When BiScS3 [R3c] is calculated with DD-r2SCANH with spin-orbit coupling, the computed band gap is 1.73 eV.
We ran HSE06 on ZnRh2O4 [Fd-3m] and found that its computed band gap is 2.92 eV. Experiment gives it an optical gap of 2.1 eV (absorption onset, p-type).
We ran HSE06 on BaSr15Sc32O64 [Fmm2] and found that its computed band gap is 4.45 eV.
When Zn2Si2AsP3 [C2] is calculated with DD-RSH-CAM with spin-orbit coupling, the computed band gap is 1.92 eV.